According to DFT-r2SCAN, an Ir$_\text{Au}$ center in Au$_2$Nb$_3$ [I4/mmm, #139] (10% Ir) has a D(E) averaged from about 0.4 eV below to about 0.4 eV above E$_F$ of 0.656 states/eV per atom. According to DFT-PBEsol, an Ag$_\text{Pt}$ center (next to 4 Mg and 8 Pt) in BiPt$_6$Mg [P4/mmm, #123] (1 in 24) has a D(E) averaged from about 0.4 eV below to about 0.4 eV above E$_F$ of 0.475 states/eV per atom. At the HISS level, a Bi$_\text{P}$ center in Rh$_3$P$_2$ [C222, #21] (1 in 12) shows a D(E) averaged from about 0.4 eV below to about 0.4 eV above E$_F$ of 0.245 states/eV per atom. According to r2SCAN+rVV10, a neutral V$_\text{Co}$ center (site 1 of 3) in Al$_6$Co$_3$RhRu$_2$ [Pm, #6] (36-atom cell) has a D(E) averaged from about 0.4 eV below to about 0.4 eV above E$_F$ of 0.351 states/eV per atom.